Calculated properties

[HSE06-D3(BJ)//r2SCAN+rVV10] amorphous SiO₂ surface with an OH density of 4.1 nm⁻², reaction O-H* + RuCp2 → O-Ru(C5H5)* + CpH (RuCp2 = bis(cyclopentadienyl)ruthenium) at a full inhibitor layer of trimethoxy(propyl)silane (bound by Si(nPr)(OMe)3 + H* → SiC5H13O2* + CH4O; 2.8 per nm²), less one molecule per cell,, lateral cell area: 1.45 nm² (remark: not checked against measurements; one patch of a glass that a learned potential made; the slab has a lower form): energy of the transition state with respect to the separated reactants = 2.05 eV, activation energy E_a referenced to the adsorbed state = 2.79 eV, increase in TS energy caused by the inhibitor, relative to the uninhibited surface, each at its best site = 1.27 eV, ΔE_rxn (separated reactants → adsorbed products) = 1.26 eV, net reaction energy with reactants and products at infinite separation = 2.05 eV
[optB88-vdW//r2SCAN+rVV10] bare (0001) face of ruthenium, reaction Ru(EtCp)(dmpd) → C14H19Ru* + H* (by C-H scission; Ru(EtCp)(dmpd) = (2,4-dimethylpentadienyl)(ethylcyclopentadienyl)ruthenium) at a full inhibitor layer of butanethiol (bound by BuSH → C4H9S* + ½ H2; 5.7 per nm²), lateral cell area: 1.57 nm² (remark: not checked against measurements; a surface atom is drawn up, over an unknown barrier; from a constrained structure, not a true saddle): energy of the transition state with respect to the separated reactants = 4.54 eV, activation energy E_a referenced to the adsorbed state = 5.24 eV, increase in TS energy caused by the inhibitor, relative to the uninhibited surface, each at its best site = 5.58 eV
[rev-vdW-DF2//r2SCAN+rVV10] amorphous HfO2 with 6.7 OH per nm², reaction O-H* + HfCp(NMe2)3 → O-Hf(C5H5)(NMe2)2* + HNMe2 (HfCp(NMe2)3 = (cyclopentadienyl)tris(dimethylamido)hafnium) at a full inhibitor layer of methanesulfonic acid (bound by MeSO3H + OH* → CH3SO3* + H2O; 4.2 per nm²), less one molecule per cell,, 1.19 nm² cell (remark: not checked against measurements; a spectator ligand has slipped on or left its metal; an unconfirmed saddle; one patch of a glass that a learned potential made; the reference layer relaxed to a lower form): energy of the transition state with respect to the separated reactants = 0.83 eV, activation energy E_a referenced to the adsorbed state = 1.57 eV, increase in TS energy caused by the inhibitor, relative to the uninhibited surface, each at its best site = 2.23 eV
[r2SCAN+rVV10] amorphous Si3N4 with 4.3 NH2 and 4.3 NH per nm², reaction [C5H7O2]* + Mo(MeCp)(CO)2(NO) → [C5H7O2]Mo(MeCp)(CO)(NO)* + CO (Mo(MeCp)(CO)2(NO) = dicarbonyl(methylcyclopentadienyl)(nitrosyl)molybdenum) at a full inhibitor layer of acetylacetone (enol) (bound by Hacac + NH2* → C5H7O2* + NH3; 3.4 per nm²), 1.16 nm² cell (remark: not checked against measurements; from a constrained structure, not a true saddle; its edge-sharing tetrahedra may be unusually reactive; one patch of a glass that a learned potential made; the slab has a lower form): energy of the transition state with respect to the separated reactants = 1.04 eV, activation energy E_a referenced to the adsorbed state = 1.68 eV